First-principles data

crystal  case  functional  remark  IR intensity per cell with the field normal to the surface [km/mol]
α-cristobalite SiO2(101) with 4.9 single silanols per nm²  band of the Hf-C stretch of CH bonded to two C and Hf (mixed with the skeletal bend at CH bonded to two C and Hf; 2 modes per cell) at the reacting site after the step O-H* + HfCp2Me2 → O-Hf(C5H5)2Me* + CH4, 1.6 nm² cell  r2SCAN+rVV10  not checked against measurements; the product may have lower forms; less sure, as it couples to atoms that were held  1.8